[LAK on r2SCAN geometries] Ga-site-doped InGaZnO4 (R3m, Nb/(Nb + Ga) = 4 at.%, N_Nb = 4.9×10²⁰ cm⁻³), periodically doped crystal, Ga and Zn segregated by layer, neutral dopants in a C_s configuration, cell held at the pristine r2SCAN size and shape, no spin-orbit interaction (remark: not checked against measurements): average energy of the lowest Nb d-like level in the conduction band referenced to the VBM = 3.23 eV, onset of the lowest Nb d-derived states in the conduction band above the valence band maximum = 3.17 eV, E_top of the lowest Nb d level in the CB above E_v = 3.28 eV, fractional occupation of the lowest Nb d level in the CB = 2 %, percentage of the lowest Nb d level in the conduction band residing on Nb = 67 %